Computed values

Crystal; Symmetry; Case; Theory; Remark; Result; experiment
Br6PdSr; R-3; -; PBEsol; -; formation energy -1.04 eV per atom; -
Ba2CuO6Os; I4/m; -; TM; -; net spin moment 0.20 μ_B/atom; -
β-gallium(III) selenide; Cc; +2% uniaxial strain along [001]; HSE06; -; computed E_gap 2.10 eV; unstrained Ga2Se3 (β, Cc): band gap 1.98 eV (300 K, electrical)
LuNi2 Laves phase; -; -; PBEsol+SOC; -; average DOS within approximately ±0.2 eV of the Fermi level 0.616 states/eV per atom; -
As2Ca3Cr2O5Sc2; I4/mmm; -; PBEsol; -; "average DOS within approximately ±0.4 eV of the Fermi level 0.260 states/eV per atom; largest atomic spin magnetic moment 2.315 Bohr magnetons"; -
MgS2Se2Zn3; Pmm2; -; PBEsol; -; θ_D from the mean sound velocity 295.9 K; -
W3MoO12; I4mm; -; LDA; -; computed direct gap E_g,dir 0.211 eV; -
NiRhTa4; I422; -; MACE-MPA-0 (machine-learned potential); -; bulk modulus 247 GPa; -
MgV2S4; Pnnm; -; PBEsol; -; formation energy -1.18 eV per atom; -
Ir2Pb; Pnma; -; PBEsol; -; θ_D from the mean sound velocity 214.7 K; -
CoLaZn; P-62m; on the lattice of LaIrZn; MS2; -; average DOS within approximately ±0.2 eV of the Fermi level 0.753 states/eV per atom; -
KAgHgS2; C2/m; -; LDA; doubtful; hole effective mass (harmonic mean over directions) 0.193 mₑ; -
α-NbPd3; -; -; AM05; -; "average DOS within approximately ±0.2 eV of the Fermi level 0.463 states/eV per atom; average electron speed at the Fermi level 4.598 10⁵ m/s"; -
titanium; Fm-3m; -; PET-MAD-S 1.6 (machine-learned potential); -; bulk modulus 86 GPa; Ti (P63/mmc): bulk modulus 107.7 GPa (293 K)
CoCu4Pd; Pmmm; -; PBEsol+SOC; -; net spin moment 0.25 μ_B/atom; -
MgLaPd2; R-3m; -; HSE06; doubtful: it includes the strain energy of another functional's geometry; formation energy -0.91 eV per atom; -
CoHfIn5; P4/mmm; -; PBEsol; -; "average DOS within approximately ±0.2 eV of the Fermi level 0.470 states/eV per atom; polycrystalline shear modulus in the Voigt-Reuss-Hill approximation 38.39 GPa; isotropic Young's modulus in the Voigt–Reuss–Hill (VRH) scheme 101.2 GPa; elastic tensor component C11 151.3 GPa; elastic tensor component C12 52.42 GPa; elastic tensor component C13 69.45 GPa"; -
MnCo2Zn3; Cmmm; -; PBEsol; -; longest Co bond length in the first coordination shell 2.576 angstrom; -
NbRuGe; P-6m2; -; WC; -; "average DOS within approximately ±0.2 eV of the Fermi level 0.510 states/eV per atom; average electron speed at the Fermi level 5.573 10⁵ m/s; polycrystalline shear modulus in the Voigt-Reuss-Hill approximation 90.18 GPa; isotropic Young's modulus in the Voigt–Reuss–Hill (VRH) scheme 238.5 GPa; elastic tensor component C11 401.2 GPa; elastic tensor component C12 223.2 GPa"; -
Cl6Fr2Hf; P-3m1; -; HSE06; -; formation energy -2.12 eV per atom; -
Al3Nb2Ru; P63/mmc; -; HSE06; -; average DOS within approximately ±0.4 eV of the Fermi level 0.494 states/eV per atom; -
CoLiPbZr; P4222; -; HSE06; doubtful: it includes the strain energy of another functional's geometry; formation energy -0.17 eV per atom; -
Cd3Se4Zn; P-43m; -; DD-r2SCANH; -; computed direct gap E_g,dir 1.853 eV; -
CdSSeSn; P2/m; on the lattice of SnGeSSe; r²SCAN; -; "nearest-neighbor distance averaged over all atoms 2.815 angstrom; mean distance between the cadmium site and the 6 closest atoms 2.798 angstrom"; -
CdSb4Sc4Se; R3m; on the lattice of CdAl4Sb4Se; r²SCAN; -; m_e* 1.80 mₑ; -
Cu2O3Sr; Cmmm; +3% uniaxial strain along [001]; r2SCAN-L; -; computed E_gap 0.00 eV; -
CoFe6Ni; Cmmm; -; HSE06; -; net spin moment 2.39 μ_B/atom; -
C4H4Cl2; P-1; -; HSE06+D3; -; m_e* 1.31 mₑ; -
CaEuFe4Si4; Cmmm; -2% biaxial strain in the (010) plane; PBEsol; -; "a-axis lattice constant 5.418 angstrom; b-axis length 10.05 angstrom; unit-cell edge length c 5.415 angstrom; density ρ 5.942 g/cc; nearest-neighbor distance averaged over all atoms 2.408 angstrom; d_min(Fe–first shell) 2.259 angstrom"; -
NbGeSi2O8; Pm; -; LAK; -; average DOS within approximately ±0.4 eV of the Fermi level 0.097 states/eV per atom; -
Ag2SiTe4Zn; I-4; -; PET-OMat-S (machine-learned potential); -; "elastic tensor component C44 21.88 GPa; ν_VRH 0.330; longitudinal wave speed c_L in a polycrystal 3.356 km/s; transverse sound velocity v_t of the polycrystalline aggregate 1.691 km/s; θ_D from the mean sound velocity 180.2 K"; -
GePb4S2Se3; R-3m; -; HISS; -; computed E_gap 0.84 eV; -